AM05 gives a neutral titanium vacancy in Ti<sub>6</sub>PtAu in Pm-3 (32-atom supercell) a density of states within about 0.4 eV of the Fermi level of 1.245 states/eV per atom.
B3PW91 predicts that BiCrS<sub>3</sub> in P-1 has a calculated widest gap near the Fermi level of 1.675 eV, a calculated gap between filled and empty levels of 1.675 eV and a largest spin moment on one atom of 3.080 μB.
r2SCAN+SOC gives the (110) surface of Heusler YCu2In in Fm-3m (6.9 Å film) a work function of 3.7 eV.
DFT-r2SCAN predicts that Pd5AuIn6 in P2/m has a density of states within about 0.4 eV of the Fermi level of 0.282 states/eV per atom.
DFT-HSE06 predicts that the HgZn<sub>2</sub>O<sub>3</sub>(010) surface in Fdd2 (10.2 Å thick film) has an electron affinity of 4.7 eV.
DFT (LDA) gives As substituting for O (next to 2 Ge and 1 Si) in GeSiO4 in Cmmm (1 in 32) (remark: doubtful) a calculated widest gap near the Fermi level of 0.828 eV.
HSEsol predicts that MgRhGa in P31m has a density of states within about 0.4 eV of the Fermi level of 0.306 states/eV per atom.
BEEF-vdW gives the (010) surface of Cd4S3Se in C2/m (3.9 Å film) (remark: doubtful: it includes the strain energy of another functional's geometry) a surface energy of 0.4 J/m2.
DFT-HSE06 gives iodine incorporated on the sulfur sublattice in tetragonal Cu<sub>3</sub>AsS<sub>4</sub> (site fraction 1/16) a density of states within about 0.4 eV of the Fermi level of 0.085 states/eV per atom.
DFT-HSE06 gives Ag<sub>4</sub>SnSb in P4/mmm (remark: doubtful: it includes the strain energy of another functional's geometry) an energy of formation of 0.1 eV/atom.
DFT-HSE06 gives Ba2PtNi in R3m (remark: doubtful: it includes the strain energy of another functional's geometry) an energy of formation of -0.4 eV/atom.
BEEF-vdW predicts that neutral aluminum on the gold site in Sr<sub>2</sub>AuAl in R3m (52-atom supercell) has a density of states within about 0.4 eV of the Fermi level of 0.847 states/eV per atom.
PET-MAD-S 1.6 (machine-learned potential) predicts that the HfPd<sub>2</sub>Si<sub>2</sub>(100) surface in I4/mmm (5.8 Å thick film) has a surface energy of 1.9 J/m2.
DFT-PBEsol gives molybdenum incorporated on the tantalum sublattice in TiTaW in P3m1 (site fraction 1/9) a density of states within about 0.4 eV of the Fermi level of 1.134 states/eV per atom.
DFT (LDA) gives the SrLaCoH<sub>6</sub>(110) surface in F-43m (10.3 Å thick film) a net moment of 0.1 μB/atom.
DFT-r2SCAN gives a neutral Hf-on-V antisite in HfVO4 in P2/c (24-atom cell) a net spin moment of the cell of 3 μB and a largest spin moment on one atom of 0.836 μB.